Simulation summary

In2Cu2Se3S in C2, monoclinic
functional: r2SCAN+D3(BJ)
mixing enthalpy with respect to I-42d CuInSe2 and I-42d CuInS2: 1.630 meV/atom

In2Cu2SeS3 in C2, monoclinic
functional: PBE0-1/3
mixing enthalpy with respect to I-42d CuInSe2 and I-42d CuInS2: 3.439 meV/atom